First-principles data

orthorhombic NNbO2Sr (space group Ima2) | MS2 | atomic volume 14 Å³/atom
rhombohedral AgCu5Ni (space group R3m) | r2SCAN+rVV10 (remark: doubtful: it includes the strain energy of another functional's geometry) | E_f 0.1 eV atom⁻¹
IrCuO4 (space group Cmmm) | PBEsol+DMFT (remark: doubtful: the run may have ended in a false, metastable or unconverged electronic or spin state) | maximum long-time d-shell magnetic moment in the paramagnetic phase 0.000 μ_B | largest instantaneous d-electron local moment 0.360 μ_B | quasiparticle mass enhancement 1.001
rhombohedral AlO3Ru (space group R-3) | DFT-r2SCAN | E_f -2.1 eV atom⁻¹
monoclinic C4H8Cl2N8Zn (space group P21/c) | r2SCAN+rVV10 | directionally averaged hole effective mass (harmonic mean) 6.226 m₀
TaW3S8 (space group P-6m2) | DFT-HSE06 (remark: doubtful) | density of states within about 0.4 eV of the Fermi energy 0.136 states/eV per atom
YLuC3N6 (space group R3) | WC | computed band-gap energy 3.6 eV
HgCdTe2 (space group P-4m2) | DFT-PBEsol | atomic volume 34 Å³/atom